Computed values

Task: estimate the DFT-r2SCAN result for InSb (F-43m) with Cd on 1.56% of the In sites (2.3×10²⁰ cm⁻³) (periodic array of neutral dopants, at the undoped r2SCAN+rVV10 lattice) (remark: the same calculation in HSE06 missed its lab check).
Answer: change from spin-orbit coupling in the optical effective mass (undoped host with as many holes in rigid bands) 20 %

Q: What does DFT-r2SCAN give for AlP (F-43m) with Be on 1.56% of the Al sites (3.8×10²⁰ cm⁻³) (periodic array of neutral dopants, at the undoped r2SCAN lattice) (remark: the same calculation in HSE06 missed its lab check)?
A: The change from spin-orbit coupling in the optical effective mass (undoped host with as many holes in rigid bands) is 8 %.

Q: What does DFT-r2SCAN give for In-doped wurtzite CdS (P6₃mc) with In on 2.78% of the Cd sites (5.5×10²⁰ cm⁻³) (ordered neutral dopants, lattice constants fixed at pristine r2SCAN+rVV10 values) (remark: the same calculation in HSE06 missed its lab check)?
A: The change from spin-orbit coupling in the optical effective mass (undoped host with as many electrons in rigid bands) is 0.0 %.

Task: estimate the DFT-r2SCAN result for Zn2SnO4 (P4122), with 12.5% of Zn replaced by Ti (3.1 × 10^21 cm^-3) (periodic array of neutral dopants, site beside 6 O, at the undoped r2SCAN lattice) (remark: the same calculation in HSE06 missed its lab check).
Answer: change from spin-orbit coupling in the optical effective mass (undoped host with as many electrons in rigid bands) 0.0 %

Task: estimate the r2SCAN on r2SCAN+rVV10 geometries result for 2H-MoS2 (space group P63/mmc) with Re replacing 3.12% of the Mo atoms (5.8×10²⁰ cm⁻³) (charge-neutral periodic doped supercell of the layered bulk, at the pristine r2SCAN+rVV10 lattice parameters) (remark: the same calculation in HSE06 missed its lab check).
Answer: change from spin-orbit coupling in the optical effective mass (undoped host with as many electrons in rigid bands) 0.0 %

Q: What does DFT-r2SCAN give for InSb (F-43m) with Ca on 3.12% of the In sites (4.5×10²⁰ cm⁻³) (periodic array of neutral dopants, at the undoped r2SCAN+rVV10 lattice) (remark: the same calculation in HSE06 missed its lab check)?
A: The change from spin-orbit coupling in the optical effective mass (undoped host with as many holes in rigid bands) is 25 %.

Q: What does DFT-r2SCAN give for bulk BAs (F-43m) in which 1.56% of the arsenic sites are occupied by tellurium (impurity density 5.7×10²⁰ cm⁻³) (neutral dopants in a periodic supercell, undoped r2SCAN lattice parameters) (remark: the same calculation in HSE06 missed its lab check)?
A: The change from spin-orbit coupling in the optical effective mass (undoped host with as many electrons in rigid bands) is 0.0 %.

Q: What does r2SCAN on r2SCAN+rVV10 geometries give for 2H-phase MoSe2 (P63/mmc) with 6.25% substitution of I for Se (dopant density 2.0×10²¹ cm⁻³) (charge-neutral periodic doped supercell of the layered bulk, at the pristine r2SCAN+rVV10 lattice parameters) (remark: the same calculation in HSE06 missed its lab check)?
A: The change from spin-orbit coupling in the optical effective mass (undoped host with as many electrons in rigid bands) is 2 %.